## fluorinated monoclinic HfO2(001), with 7.6 bridging F per nm², surface Hf atom (bonded to 5 O and 2 F, and to N of the adsorbate; 1.3 Å below the adsorbate-free surface's top heavy atom) beside intact adsorbed N2H4, coverage 0.95 per nm²
r²SCAN ΔSCF on r²SCAN+rVV10 geometries results
remark: its lab check passed, but had no case like this; one of several forms of this termination; the surface is metastable, as it has a lower form; less sure for a transition metal in a compound
Hf 4f7/2 BE shift from the substrate signal: 0.40 eV
Hf 4f7/2 core-level shift excluding final-state screening, relative to the same line of the substrate: 0.19 eV
final-state contribution to the Hf 4f7/2 core-level shift relative to the substrate peak: 0.21 eV